Simulation summary

compound  system  method  remark  ¹⁷O NMR quadrupolar coupling parameter C_Q [MHz]  quadrupolar asymmetry
low-density amorphous InGaZnO4 (5.24 g/cm³)  O atom (bonded to 1 In, 1 Ga and 1 Zn; 3.24 Å from the defect) at interstitial H (charge -1; as a hydroxyl; nearest metals Ga at 2.5 Å, In at 2.8 Å, Zn at 3.1 Å, Ga at 3.2 Å and Zn at 5.4 Å)  DFT (r2SCAN)  such values missed their lab check; a learned potential made the glass; it may ionize in a larger cell; metals trap two of the electrons, and in HSE06 such forms are almost never as stable as charge +1; includes a lasting rearrangement of the glass; the sign means little, as η is near 1  -4.31  0.98